## BaMgAsH (P3m1), S substituting for As, 1 in 9
r²SCAN results
a-axis length: 4.475 Å
c-axis lattice parameter: 5.218 Å
average nearest-neighbor distance at the 3-coordinate dopant site: 2.570 Å
relative change in volume per atom: 0.539 %

## Cl2 Hg1 O2 Sn2 (C2/m)
HSE06 results
theoretical band-gap energy: 2.81 eV

## KBr3 (R-3m), neutral K vacancy, 32-atom cell, Br-rich
GGA-PBEsol results
energy of formation: 0.16 eV

## N1 Ta2 Zr1 (P4/nmm)
r²SCAN results
a-axis length: 3.322 Å
c-axis lattice parameter: 11.17 Å

## Ag1 Pt1 (0001) surface (R-3m), 9.4 Å slab
GGA-PBEsol results
surface formation energy: 1.18 J/m²

## Ba1 La1 Mn2 S5 (P4/mmm), neutral point defect v_La, 36-atom host supercell, chemical potentials taken from the elemental phases
HSE06 results
remark: not the ground state; doubtful: it includes the strain energy of another functional's geometry
energy of formation: 9.43 eV

## B-type Sc2O3 (C2/m), point defect Y_Sc (site 2 of 3), site fraction 1/18
GGA-PBEsol results
substitutional energy: 0.09 eV

## Ta5 W4 (110) surface (I4/mmm), 6.8 Å slab
GGA-PBEsol results
work function: 4.85 eV

## Be3 Nb1 (R-3m), neutral point defect v_Nb (16-fold site), 48-atom cell, Nb-rich growth conditions
HSE06 results
remark: doubtful: it includes the strain energy of another functional's geometry
energy of formation: 4.23 eV

## As1 Sn1, slab cut parallel to the (10-10) plane, slab thickness of about 10 Å
GGA-PBEsol results
a-axis length: 3.958 Å
b lattice parameter: 6.995 Å
average nearest-neighbour interatomic distance: 2.815 Å
thickness d from the bottommost to the topmost atom: 9.131 Å

## Co1 Hf1 Ni1 Zn1 (F-43m)
r²SCAN results
average volume per atom: 13.4 Å^3/atom

## Ni1 O10 Se2 V2 (P-1), neutral point defect Va_V, simulation box of 30 atoms
GGA-PBEsol results
M_tot per cell: 3 μ_B
largest single-site spin moment (m_max): 1.101 μ_B

## Al1 Au2 Ba1 Sn1 (P4/nmm)
HSEsol results
average DOS within approximately ±0.4 eV of the Fermi level: 0.395 states/eV per atom

## Al1 As1 In3 Sb3 (Amm2)
r²SCAN results
theoretical energy of the lowest unoccupied state relative to the highest occupied state: 0.090 eV

## O6 Sr1 W2 (010) surface (C2/m), 8.8 Å slab
LDA results
IP: 6.23 eV

## delafossite ScAgO2 (11-20) surface (R-3m), 8.0 Å slab
r²SCAN results
electron affinity χ: 2.36 eV